In1 N3 Ti2 in P$\bar{3}$m1, no. 164 was studied in GGA-PBEsol, where its lattice constant a equals 3.068 Å and its lattice constant c equals 7.663 Å. Tin substituting for silicon (Sn$_\text{Si}$) (site 3 of 3) in C5 Ge1 Si6 in P31m, no. 157 (1-in-18 replacement) was studied in r²SCAN, where its lattice constant a equals 5.607 Å, its lattice constant c equals 5.296 Å, its mean distance from the doped site to its 3 nearest neighbours equals 2.184 Å and its change in volume per atom equals 2.244 %.